DFT results

Compound & Space group & System & Theory & Remark & Result \\
\hline
PbClI & P-1 & - & r²SCAN+rVV10 & - & unit-cell edge length a 4.551 Å; lattice parameter b 6.248 Å; lattice parameter c 8.128 Å; mass per unit volume 5.831 g cm⁻³; mean NN distance 2.959 Å; mean Pb–neighbor distance (7 nearest neighbors) 3.178 Å \\
IrRhPt$_{10}$ & I4/mmm & - & SevenNet-0 (machine-learned potential) & without LO-TO splitting & highest Γ-point phonon frequency 161 cm⁻¹ \\
Ti$_{2}$Pt$_{3}$ & C2/m & - & r²SCAN & - & average volume per atom 15 Å^3/atom \\
CuPt-ordered Ga2AsSb & R3m & - & GGA-PBEsol & - & wavenumber of the lowest-lying optical phonon at the Brillouin zone centre (negative if imaginary) 48.04 cm⁻¹; average lattice thermal conductivity at 300 K 19.88 W/(m K); basal-plane (⊥ c) lattice thermal conductivity at T = 300 K 20.76 W/(m K); phonon thermal conductivity along the c-axis at 300 K 18.12 W/(m K); average κ$_{L}$ at 300 K (isotopically pure) 20.26 W/(m K) \\
KLiPdCl$_{6}$ & P312 & (11-20) biaxial strain, ε$_{∥}$ = -2.4%, ε$_{⊥}$ = 0 & PET-OMat-S (machine-learned potential) & - & E$_{strain}$ 3.441 meV atom⁻¹; average in-plane stress (tensile positive) -0.898 GPa \\
TiMoAlN & P-6m2 & - & DFT-LDA & - & N(E) within ~0.2 eV of E$_{F}$ 0.480 states/eV per atom \\
ordered Mg$_{0.5}$Zn$_{0.5}$ThN$_{2}$ & Pmm2 & - & LDA (VWN) & doubtful: it includes the strain energy of another functional's geometry & mixing enthalpy with respect to Pmmn MgThN$_{2}$ and Pmmn ZnThN$_{2}$ -9.192 meV atom⁻¹ \\
Pd$_{2}$AsTe & P-6m2 & - & SCAN & - & N(E) within ~0.2 eV of E$_{F}$ 0.486 states/eV per atom; Fermi velocity averaged over the Fermi surface 6.041 10⁵ m/s \\
PbGe$_{4}$ & R3m & constrained to the SnGe$_{4}$ lattice & r²SCAN & - & mean NN distance 2.494 Å; average Pb-site bond length (4 nearest neighbors) 2.633 Å \\
CaTa$_{2}$O$_{6}$ & C2/m & - & GGA-PBEsol & - & effective mass of electrons 1.18 m_0 \\
ordered TiAgIn$_{0.5}$Ga$_{0.5}$ & P-6m2 & - & optB88-vdW & - & N(E) within ~0.2 eV of E$_{F}$ 0.947 states/eV per atom \\
Hf$_{2}$ZnN & Cmcm & - & GGA-PBEsol & - & average volume per atom 15 Å^3/atom \\
WMo$_{2}$Ta & P4/mmm & - & GGA-PBEsol & - & Debye temperature (elastic) 387.2 K \\
SnB2TiO6 & R-3 & -1.6% biaxial strain in the (11-20) plane & GGA-PBEsol & - & wavenumber of the lowest-lying optical phonon at the Brillouin zone centre (negative if imaginary) 57.70 cm⁻¹; mean high-frequency relative permittivity 6.075; directionally averaged long-wavelength refractive index 2.465 \\
ordered Cd$_{0.8}$Zn$_{0.2}$Se$_{0.4}$Te$_{0.6}$ & R3m & - & GGA-PBEsol & - & average volume per atom 30 Å^3/atom \\
TiAl$_{5}$ & C2/m & constrained to the NiAl$_{5}$ lattice & mBEEF & - & N(E) within ~0.2 eV of E$_{F}$ 0.608 states/eV per atom \\
TiRu$_{2}$RhAl$_{2}$ & P2/m & - & rev-vdW-DF2 & - & N(E) within ~0.4 eV of E$_{F}$ 0.456 states/eV per atom \\
In2AlGa3P6 & P1 & - & GGA-PBEsol & - & hole effective mass m$_{h}$* harmonically averaged over directions 0.211 m_0; Hill shear modulus 43.53 GPa; aggregate Young's modulus Y (VRH) 110.2 GPa; largest normal-mode wavenumber at the simulation cell's Brillouin-zone center 432.2 cm⁻¹; mixing enthalpy with respect to Cc InAl$_{2}$P$_{3}$ and Cc InGa$_{2}$P$_{3}$ 1.332 meV atom⁻¹; Poisson's ratio (Hill) 0.266 \\
ordered LaOBr$_{0.5}$I$_{0.5}$ & P4mm & - & r²SCAN+D3(BJ) & - & average volume per atom 24 Å^3/atom \\
BeCu$_{2}$SnSeS$_{3}$ & P1 & under 20 GPa & r²SCAN & without LO-TO splitting & highest Γ-point phonon frequency 683 cm⁻¹ \\
HfSn$_{2}$Se$_{6}$ & R-3 & - & rev-vdW-DF2 & - & N(E) within ~0.2 eV of E$_{F}$ 0.256 states/eV per atom \\
MoRuNi$_{2}$ & Pmm2 & - & r²SCAN & - & unit-cell edge length a 2.654 Å; lattice parameter b 4.164 Å; lattice parameter c 4.503 Å; mass per unit volume 10.49 g cm⁻³; mean NN distance 2.525 Å \\
W$_{3}$Rh & Fm-3m & - & r²SCAN & - & average volume per atom 16 Å^3/atom \\
TiIrRhPb & I-4m2 & - & HSE & - & wavenumber of the lowest-lying optical phonon at the Brillouin zone centre (negative if imaginary) 119.8 cm⁻¹ \\